We ran MS-PBEl on Mg<sub>2</sub>InCuAl<sub>3</sub>Ge<sub>2</sub> in Amm2, No. 38 and found that its heat of formation is -0.10 eV/atom. When Cs<sub>4</sub>Ca<sub>2</sub>Cl<sub>4</sub>IBr<sub>3</sub> in Amm2, No. 38 is calculated with GGA-PBEsol, the heat of formation is -2.15 eV/atom. We ran MACE-MPA-0 (machine-learned potential) on TaMn4Al3 in P4/mmm and found that its heat of formation is -0.27 eV/atom. When YGa<sub>6</sub> in P4/nbm, No. 125 is calculated with DFT-LDA (remark: doubtful: it includes the strain energy of another functional's geometry), the heat of formation is -0.37 eV/atom. We ran DFT-LDA on Ba<sub>4</sub>MgZnBi<sub>4</sub> in I222, No. 23 (remark: doubtful: it includes the strain energy of another functional's geometry) and found that its heat of formation is -0.84 eV/atom. We ran PET-OMat-S (machine-learned potential) on TaW<sub>2</sub>Mo in P4mm, No. 99 and found that its heat of formation is -0.11 eV/atom. We ran BEEF-vdW on Hf<sub>2</sub>ZrPdNiCuAl<sub>3</sub> in Pm, No. 6 and found that its heat of formation is -0.57 eV/atom. We ran GGA-PBEsol on Ba5Mg in P4/mmm and found that its heat of formation is 0.00 eV/atom.